V8GaC4 (space group #2), neutral vacant vanadium site (site 4 of 4), 26 atoms per supercell
functional: DFT-LDA
density of states N(E) averaged over approximately EF ± 0.4 eV: 0.747 states/eV per atom

ScIr2In (space group Fm-3m), neutral In vacancy, 32-atom cell, from the pure elements
functional: MACE-MPA-0 (machine-learned potential)
formation energy: 2.86 eV